Ar solute atom at the Σ3 (111) symmetric tilt grain boundary about [1-10] in fcc Cu (substituting for Cu 2.1 Å from the boundary plane, one solute atom per 0.66 nm²) was studied in DFT (r2SCAN) (remark: this method missed its lab check), where its segregation energy from a substitutional site in bulk Cu (negative if bound) equals 0.05 eV.